Simulation summary

crystal  symmetry  functional  ΔHf [eV/atom]
Ce2(CN2)NBr  Cmmm  DFT-r2SCAN  -1.47
Fe5Al  Cmmm  DFT-r2SCAN  -0.11
BaTcO4Cl  C2/m, monoclinic  DFT-r2SCAN  -2.14
LiUCl6  C2, monoclinic  r²SCAN+rVV10  -2.03
SrLaSi4  I-4m2, tetragonal  DFT-r2SCAN  -0.57
Hf3Mn2Au  P4/mmm, tetragonal  DFT-r2SCAN  -0.20
Ti4Nb2Ga3C3  C2/c, monoclinic  DFT-r2SCAN  -0.79
NaGaGe  P63/mmc, hexagonal  DFT-r2SCAN  -0.22
CaAg4Br8  R-3m, rhombohedral  r²SCAN+rVV10  -0.76
Nb9Te8  P1, triclinic  DFT-r2SCAN  -0.49
Sr2Ti2SbAsOF2  I4mm, tetragonal  DFT-r2SCAN  -2.56
PbGe2O6  P-31m, trigonal  DFT-r2SCAN  -1.54
Fr2RbCoF6  Immm  r²SCAN+U  -2.73
Sn2OF2  P42/nmc, tetragonal  DFT-r2SCAN  -1.92
(NO2)BiF6  Cmmm, orthorhombic  r²SCAN+rVV10  -1.49
La5S8  I-4  r²SCAN+rVV10  -2.34